First-principles data

| crystal | space group | theory | minimum distance from Sn to any other atom [Å] |
|---|---|---|---|
| tin germanide (SnGe) | C2/m | PBEsol | 2.841 |
| zinc metastannate | P2/c | PBE | 1.978 |
| SiSn | Cm | PBE | 2.725 |
| AlSn | C2/m | PBE | 2.880 |